Calculated properties

Calculations on a C atom (in a molecule with no bond to the surface; bonded to 2 H and 2 C; one of 2 alike) of intact adsorbed 3-hexyne on hydroxylated α-cristobalite SiO2(101) (single silanols, 4.9 OH/nm²) (surface coverage 0.61 nm⁻²) with r2SCAN+rVV10 yield a length of the shortest carbon–hydrogen bond of 1.09 Å, a d_max(C–H) of 1.10 Å, a lower end of the C–C bond-length range of 1.46 Å, a d_max(C–C) of 1.53 Å and a height relative to the topmost heavy atom of the surface before adsorption of 1.6 Å.